Calculated properties

WC gives Hg2SrTl (Fm-3m, no. 225) (at the lattice parameters of NaSrHg2) a DOS within ~0.2 eV of E_F of 0.538 states/eV per atom and an average Fermi velocity of 8.467 10⁵ m/s.
PBEsol predicts that Mo2WN3 (P-3m1, no. 164) (uniaxial strain ε = -1% along [1-100]) has a lattice parameter along the a axis of 2.811 Å, a lattice constant c of 17.09 Å, a ρ of 11.79 g/cm3, a mean nearest-neighbour (NN) spacing of 2.157 Å, a d_min(N–first shell) of 2.150 Å and a longest N bond length in the first coordination shell of 2.176 Å.
PET-OMAD-S (machine-learned potential) predicts that NbTi3C2Si2 (Pmm2) has an E_form of -0.34 eV per atom.
PBE gives CuFe2Co2Ni7 (P-4m2) a magnetization M of 1.03 μB/atom.
r2SCAN gives AgZn3 (P-6m2) (+2.4% biaxial strain in the (0001) plane) (remark: doubtful) a DOS within ~0.2 eV of E_F of 0.222 states/eV per atom, an average Fermi velocity of 11.62 10⁵ m/s and a strain-induced change in total energy of 8.863 meV atom⁻¹.
PBE predicts that β1-Cu3Al (Fm-3m) has a lattice parameter along the a axis of 5.859 Å, a ρ of 7.187 g/cm3 and a mean nearest-neighbour (NN) spacing of 2.537 Å. As measured, it has a = 5.84 Å (β1, BiF3 type, listed for 300-600 C).
r²SCAN+rVV10 gives MgCu2O3 (P4mm) (at 3 GPa) (remark: doubtful) a DOS within ~0.4 eV of E_F of 0.301 states/eV per atom.
PBEsol predicts that MoW6Ta (P2/m, no. 10) (-2% biaxial strain parallel to (001)) has a longest Ta bond length in the first coordination shell of 2.821 Å and a strain along the (001) plane normal of 1.924 %.
PBEsol gives PtSi (F-43m) (at 12 GPa) a ρ of 10.29 g/cm3, a mean nearest-neighbour (NN) spacing of 2.270 Å and a minimum Pt–neighbor distance d_min of 2.270 Å. Measurements on PtSi (MnP type, Pnma) at ambient pressure find a density of 12.394 g/cm³ (X-ray density).
PBEsol gives InYTeSe (R3m, no. 160) a ρ of 5.792 g/cm3, a mean nearest-neighbour (NN) spacing of 3.003 Å, a lattice parameter along the a axis of 4.183 Å, a lattice constant c of 23.29 Å and an average distance from the In site to its 3 nearest neighbors of 3.258 Å.
optB88-vdW gives CdZnGa4O8 (F-43m) (at 20 GPa) an atomic volume of 10.2 Å³/atom.
PBE predicts that GaB2N2As (P3m1, no. 156) (under 7.5 GPa pressure) has an atomic volume of 10.2 Å³/atom.